At the r2SCAN meta-GGA level, Eu2Pt2O7 in Fd-3m shows an absorption cross section per unit volume of a small sphere in water from 400 to 700 nm of 1.9 μm²/μm³ and an absorption cross section per unit volume of a small sphere in water from 700 to 1350 nm of 1.4 μm²/μm³.
At the r2SCAN meta-GGA level, tetragonal La2Ag4Zn3Ga in P-4m2 shows an absorption cross section per unit volume of a small sphere in water from 400 to 700 nm of 30 μm²/μm³ and an absorption cross section per unit volume of a small sphere in water from 700 to 1350 nm of 3.8 μm²/μm³.